Within r2SCAN, ZnSnAsP (space group I212121) is found to have an electron effective mass m* of 0.07 m₀. TlPu(SO4)2 (space group C2/m) was studied in r2SCAN, where its electron effective mass m* equals 14.00 m₀. Within r2SCAN, K1 P2 S7 Sm1 (space group No. 14) is found to have an electron effective mass m* of 4.00 m₀. Cs$_2$AgBiCl$_6$ double perovskite was studied in r²SCAN+rVV10, where its electron effective mass m* equals 0.39 m₀.